When SrAlSiN3 (space group P21) is calculated with HSE, the calculated VBM–CBM gap is 4.62 eV.
We ran HSE on strontium hexafluorotitanate (space group #166) (-2.25% isotropic strain within the (0001) plane) and found that its calculated Eg^dir is 6.646 eV.
We ran r²SCAN on ordered YTiSi₀.₇₅Ge₀.₂₅ (space group #107) (remark: without LO-TO splitting) and found that its maximum zone-center phonon frequency (no LO-TO splitting) is 307 cm^-1.
We ran DFT-LDA on ordered AlP₀.₂₅As₀.₅Sb₀.₂₅ (space group #25) and found that its atomic volume is 23.1 Å3/atom.